Sr3Pt7B2 (R-3m) was studied in r2SCAN, where its nearest neighbours (Pt–B) equals 2.17 Å, its nearest neighbours (Pt–Pt) equals 2.77 Å and its nearest neighbours (Sr–Pt) equals 3.17 Å.
Within r2SCAN, Fe2Co2NiIrAl2 (P-4m2) is found to have a nearest neighbours (Co–Al) of 2.49 Å, a nearest neighbours (Fe–Co) of 2.49 Å, a nearest neighbours (Fe–Ni) of 2.49 Å and a nearest neighbours (Ir–Al) of 2.53 Å.
Within r²SCAN+rVV10, Fr3Sb (Fm-3m) is found to have a nearest neighbours (Fr–Fr) of 4.03 Å and a nearest neighbours (Fr–Sb) of 4.03 Å.
Within r2SCAN, Zr2NbGa2 (P4/mbm) is found to have a nearest neighbours (Ga–Ga) of 2.52 Å, a nearest neighbours (Zr–Ga) of 2.73 Å and a nearest neighbours (Nb–Ga) of 2.83 Å.
Within r2SCAN, Ba5Ag2Zn (I4/mcm) is found to have a nearest neighbours (Ag–Ag) of 2.88 Å, a nearest neighbours (Ba–Ag) of 3.54 Å and a nearest neighbours (Ba–Zn) of 3.75 Å.
Within r²SCAN+rVV10, C10H6F4I2N2S (P-1) is found to have a nearest neighbours (C–I) of 2.09 Å.
RbCaFe2I8 (P1) was studied in r²SCAN+U+rVV10, where its nearest neighbours (Fe–I) equals 2.52 Å, its nearest neighbours (Ca–I) equals 3.03 Å and its nearest neighbours (Rb–I) equals 3.94 Å.
Within r2SCAN, Y3NiRu2 (P4/mmm) is found to have a nearest neighbours (Y–Ru) of 2.90 Å and a nearest neighbours (Y–Ni) of 2.93 Å.